DFT results

Calculations on stannite CdCu₂SiTe₄ [#121] with r2SCAN+rVV10 yield an incompressibility of 57 GPa.
With r2SCAN+U+rVV10, we obtain for Br₈Mn₂Rb₃Tl [#164] a calculated band gap of 3.90 eV.
Calculations on TlNpH2Br8 [P-1] with r2SCAN+rVV10 yield a Np-site μ_spin magnitude (incl. SOC) of 2.21 μB.
With r2SCAN meta-GGA, we obtain for HoHO [F-43m] a formation energy of -2.55 eV per atom.